Computed values

* Y4Sb3Bi (Cmmm): rMS-RPBEl (remark: doubtful: it includes the strain energy of another functional's geometry) energy relative to the I4/mmm ordering -0.855 meV atom⁻¹
* monoclinic Ba4SbTe2I (P2, monoclinic): PBEsol+D3(BJ) (remark: doubtful: it includes the strain energy of another functional's geometry) energy relative to the I4/mmm ordering -1.337 meV atom⁻¹
* orthorhombic SnInAu6 (Cmmm, orthorhombic): PET-MAD-S 1.6 (machine-learned potential) energy relative to the I4/mmm ordering -0.798 meV atom⁻¹
* monoclinic Sc4SbTe3 (P2/c, monoclinic): MS-B86bl (remark: doubtful: it includes the strain energy of another functional's geometry) energy relative to the I4/mmm ordering -0.690 meV atom⁻¹
* orthorhombic AgTi2 (Cmmm, orthorhombic): DFT (LDA) (remark: doubtful: it includes the strain energy of another functional's geometry) energy relative to the I4/mmm ordering 146.3 meV atom⁻¹
* orthorhombic SnCdPb2Te4 (F222, orthorhombic): DFT-HSE06 (remark: doubtful: it includes the strain energy of another functional's geometry) energy relative to the I4/mmm ordering -8.575 meV atom⁻¹
* orthorhombic AuMnZr6 (Pmmm, orthorhombic): MACE-MPA-0 (machine-learned potential) energy relative to the I4/mmm ordering -12.01 meV atom⁻¹
* orthorhombic Au2Ni (Cmcm, orthorhombic): SCAN energy relative to the I4/mmm ordering 34.55 meV atom⁻¹